Calculated properties

Q: What does ωB97X-D3(BJ) give for gaseous AlH(OH)⁻ (singlet, anion of: hydrido(hydroxo)aluminium)?
A: The zero-point energy correction is 0.479 eV.

Q: What does ωB97X-D3(BJ) give for gaseous SiF3Cl⁺ (doublet, cation of: chlorotrifluorosilane)?
A: The zero-point energy correction is 0.291 eV, the harmonic frequency of the softest vibrational mode is 117 1/cm and the highest harmonic vibrational frequency is 1128 1/cm.

Task: estimate the ωB97X-D3(BJ) result for gaseous iPr-fmd⁻ (singlet, anion of: the neutral radical of the N,N'-diisopropylformamidinato ligand).
Answer: zero-point energy correction 5.803 eV

Q: What does ωB97X-D3(BJ) give for gaseous Fe(OAc)2 (name: bis(acetato)iron)?
A: The zero-point energy correction is 2.798 eV.

Q: What does ωB97X-D3(BJ) give for gaseous IrOI2⁻ (triplet, anion of: diiodooxoiridium)?
A: The zero-point energy correction is 0.098 eV.

Task: estimate the ωB97X-D3(BJ) result for gaseous Mo(CO)(PH3)⁻ (doublet, rearranged, anion of: carbonyl(phosphine)molybdenum).
Answer: zero-point energy correction 0.833 eV, harmonic frequency of the softest vibrational mode 93 1/cm and highest harmonic vibrational frequency 2418 1/cm

Task: estimate the ωB97X-D3(BJ) result for gaseous SeH(OiPr)⁺ (doublet, cation of: hydrido(isopropoxo)selenium) (remark: the ion is at best metastable).
Answer: zero-point energy correction 2.908 eV

Q: What does ωB97X-D3(BJ) give for gaseous Te(tBu)⁺ (triplet, cation of: (tert-butyl)tellurium)?
A: The zero-point energy correction is 3.300 eV.

Q: What does ωB97X-D3(BJ) give for gaseous Te2⁺ (doublet, cation of: ditellurium)?
A: The zero-point energy correction is 0.017 eV and the ω_harm is 267 1/cm.

Q: What does ωB97X-D3(BJ) give for gaseous TiCp(OMe)⁺ (doublet, cation of: (cyclopentadienyl)(methoxo)titanium)?
A: The zero-point energy correction is 3.446 eV.

Task: estimate the ωB97X-D3(BJ) result for gaseous Ti(SH)3 (name: tris(sulfanyl)titanium).
Answer: zero-point energy correction 0.710 eV, harmonic frequency of the softest vibrational mode 71 1/cm and highest harmonic vibrational frequency 2726 1/cm

Q: What does ωB97X-D3(BJ) give for gaseous BMeCl (name: chloro(methyl)boron)?
A: The zero-point energy correction is 1.074 eV, the harmonic frequency of the softest vibrational mode is 61 1/cm and the highest harmonic vibrational frequency is 3157 1/cm.

Q: What does ωB97X-D3(BJ) give for gaseous MoO2(NH2) (name: amidodioxomolybdenum)?
A: The zero-point energy correction is 0.865 eV, the harmonic frequency of the softest vibrational mode is 104 1/cm and the highest harmonic vibrational frequency is 3662 1/cm.

Task: estimate the ωB97X-D3(BJ) result for gaseous SbHCl2 (name: dichlorohydridoantimony).
Answer: zero-point energy correction 0.262 eV

Q: What does ωB97X-D3(BJ) give for gaseous Mg(NH2)2⁻ (doublet, anion of: diamidomagnesium)?
A: The zero-point energy correction is 1.270 eV, the harmonic frequency of the softest vibrational mode is 123 1/cm and the highest harmonic vibrational frequency is 3634 1/cm.

Q: What does ωB97X-D3(BJ) give for gaseous AlMe(NMe3)⁺ (doublet, cation of: methyl(trimethylamine)aluminium)?
A: The zero-point energy correction is 4.350 eV.